rhombohedral Sc2YSe in R3m, #160 by r2SCAN -> cell volume per atom 26 A^3/atom